Compound & System & Method & Remark & Result \\
\hline
perovskite SrTiO3 with 1 Zr for Ti in 4 formula units & (001) film at 0% biaxial strain, space group P1 & HSE06 on r2SCAN+rVV10 geometries & not checked against measurements; for one orientation of the dopants & calculated energy band gap 3.8 eV \\
HfO$_2$ (polar orthorhombic, No. 29) doped with La and W on 6.25% and 3.12% of the cation sites respectively & stress-free, one Hf$_{29}$La$_2$WO$_{64}$ SQS, most favourable unconstrained ferroelectric reversal path identified in a cell of 32 f.u. & HSE06 on r2SCAN+rVV10 geometries & - & calculated energy band gap (at the transition state) 4.4 eV \\
monoclinic (P21/c) ZrO2 with Gd on 12.5% of the cation sites and F on 6.25% of the anion sites & stress-free, one quasi-random Zr28Gd4O60F4 cell & LDA & not checked against measurements; 4f levels left out & calculated energy band gap (counting any defect levels) 3.7 eV \\
tetragonal (P42/nmc) Hf$_{0.5}$Zr$_{0.5}$O$_2$ doped with 6.25 at.% Ce (cation basis) & -1% biaxial strain relative to the polar phase's (001) plane, lowest-energy orientation for this phase, one Hf$_{15}$Zr$_{15}$Ce$_2$O$_{64}$ SQS cell & r²SCAN & not checked against measurements & calculated energy band gap (counting any defect levels) 2.7 eV \\
bulk polar (Pca21) Hf0.5Zr0.5O2 & ordered alloy, at +2% biaxial strain in its (001) plane & HSE06 on r2SCAN+rVV10 geometries & not checked against measurements & calculated energy band gap 5.7 eV \\
wurtzite GaN with 8.33% B on the cation sublattice & stress-free, one Ga$_{44}$B$_4$N$_{48}$ SQS, most favourable unconstrained ferroelectric reversal path identified in a cell of 48 f.u. & HSE06 on r2SCAN+rVV10 geometries & - & calculated energy band gap (at the transition state) 3.3 eV \\
perovskite compound CaHfO$_3$ & epitaxial (001) film, -3% in-plane biaxial strain, P21/m symmetry & DD-PBE0 on r2SCAN+rVV10 geometries & not checked against measurements & calculated energy band gap 6.7 eV \\
P21/c Hf$_{0.5}$Zr$_{0.5}$O$_2$ with 6.25% of the cations replaced by La, charge-balanced by O vacancies at 1.56% site concentration & -3% biaxial strain relative to the polar phase's (001) plane, lowest-energy orientation for this phase, one Hf$_{15}$Zr$_{15}$La$_2$O$_{63}$ SQS cell & PBEsol & not checked against measurements & calculated energy band gap (counting any defect levels) 3.5 eV \\
monoclinic (P21/c) Hf0.5Zr0.5O2 with Y on 12.5% of the cation sites and Nb on 12.5% of the cation sites & stress-free, one quasi-random Hf12Zr12Y4Nb4O64 cell & HSE06 & not checked against measurements & calculated energy band gap (counting any defect levels) 4.5 eV \\
wurtzite AlN with 8.33% Sc on the cation sublattice & (0001) film, -1% biaxial strain, Al$_{44}$Sc$_4$N$_{48}$ SQS cell, homogeneous polarization switching via the h-BN-like structure & HSE06 on r2SCAN+rVV10 geometries & - & calculated energy band gap (at the transition state) 3.9 eV \\
wurtzite GaN with 16.7% Er on the cation sublattice & zero stress, single Ga$_{40}$Er$_8$N$_{48}$ SQS, homogeneous polarization switching via the nonpolar h-BN-like phase & HSE06 on r2SCAN+rVV10 geometries & 4f levels left out & calculated energy band gap (at the transition state) 2.4 eV \\
anatase-type TiO$_2$ with Zr occupying 1 of the Ti sites in 8 formula units & P$\bar{4}$2m phase, no external stress & r2SCAN+rVV10 & not checked against measurements & calculated energy band gap 2.5 eV \\
polar orthorhombic (Pca21) ZrO2 with Zn on 3.12% of the cation sites and compensating vacancies on 1.56% of the O sites & (111) film at -2% biaxial strain, one quasi-random Zr31ZnO63 cell & r²SCAN & not checked against measurements & calculated energy band gap (counting any defect levels) 3.9 eV \\
wurtzite GaN with 25% Sc on the cation sublattice & film orientation (0001), +1% biaxial strain, single quasi-random Ga$_{36}$Sc$_{12}$N$_{48}$ supercell, lowest unconstrained path located for switching 48 formula units & HSE06 on r2SCAN+rVV10 geometries & - & calculated energy band gap (at the transition state) 3.3 eV \\
NaCl-type MgO with 2 Be substituted for Mg per 16 formula units & one quasi-random cell, (001) film at 0% biaxial strain, space group Cm & DD-PBE0 on r2SCAN+rVV10 geometries & not checked against measurements & calculated energy band gap 7.8 eV \\
w-AlN with 6.25% Zr and 2.08% compensating vacancies on the cation sublattice & stress-free, one Al$_{44}$Zr$_3$N$_{48}$ SQS, most favourable unconstrained ferroelectric reversal path identified in a cell of 48 f.u. & HSE06 on r2SCAN+rVV10 geometries & - & calculated energy band gap (at the transition state) 3.5 eV \\